First-principles data

Calculations on Mn2Ta2O7 (space group C2/m) with r2SCAN+U yield a Ta–O nearest-neighbor distance of 1.84 angstrom and a Mn–O nearest-neighbor distance of 2.09 angstrom.
With DFT-HSE06, we obtain for Bi2O2BrCl (space group P4mm) a computed band-gap energy of 3.28 eV.
With DFT-HSE06, we obtain for Bi2Sn3Te6 (space group R-3m) a computed band-gap energy of 0.56 eV.
With r2SCAN with spin–orbit coupling, we obtain for FeRh4Zn2Ga (space group P4/mmm) a magneto-crystalline anisotropy energy density K_MCA of -0.60 MJ/m³, an E_MAE of -0.40 meV per magnetic atom and a spin magnetization of 0.51 T.
With DFT-r2SCAN, we obtain for La4Fe2Sn5 (space group P-1) a Fe–Sn nearest-neighbor distance of 2.60 angstrom, a La–Fe nearest-neighbor distance of 3.19 angstrom and a La–Sn nearest-neighbor distance of 3.24 angstrom.
With r2SCAN+rVV10, we obtain for C14H8AuFeN7 (space group C2/m) a hole effective mass along the c axis of 1.7 m_e, a hole effective mass along a* of 6.5 m_e and a hole mass along the b-axis of 8.6 m_e.
With DFT-r2SCAN, we obtain for CaZn2F6 (space group C2/m) a bulk modulus B of 68 GPa.
With r2SCAN+rVV10, we obtain for LiBaAlBi2 (space group I-4m2) an electric field gradient Vzz at Li of -0.025 ×10²¹ V/m², an EFG asymmetry parameter η at the Li site of 0.00, a Li quadrupolar coupling magnitude of 0.024 MHz, a highest ν_NQR(Li) of 0.012 MHz, an electric field gradient Vzz at Ba of 0.47 ×10²¹ V/m² and an EFG asymmetry parameter η at the Ba site of 0.00.
With DFT-r2SCAN, we obtain for MgIr2Si2 (space group I4/mmm) an absorption cross section per particle volume (C_abs/V) for a small sphere immersed in water, 400 to 700 nm of 16 μm²/μm³ and an absorption cross section per particle volume (C_abs/V) for a small sphere immersed in water, 700 to 1350 nm of 5.6 μm²/μm³.
With r2SCAN+U, we obtain for ZnNiCoF6 (space group P-31c) an average on-site plus induced spin moment μs per Ni of 2 μ_B and an average on-site plus induced spin moment μs per Co of 3 μ_B.
Calculations on MgNbZnIn (space group Pmmm) with DFT-r2SCAN yield an absorptive part of the interband relative permittivity at 0.5 eV of 15, an absorptive part of the interband relative permittivity at 0.75 eV of 9.4, an absorptive part of the interband relative permittivity at 1 eV of 13, an absorptive part of the interband relative permittivity at 1.25 eV of 15, an absorptive part of the interband relative permittivity at 1.5 eV of 18 and an absorptive part of the interband relative permittivity at 2 eV of 17.
With DFT-r2SCAN, we obtain for BaNpO2(PO4)·H2O (space group P2_1/c) a ΔEf of -2.63 eV/atom.